Ba4GaFeSe2 (space group Pm) by SOGGA (remark: doubtful: it includes the strain energy of another functional's geometry) → mixing enthalpy with respect to Cmcm Ba2GaSe and Cmcm Ba2FeSe 11.19 meV per atom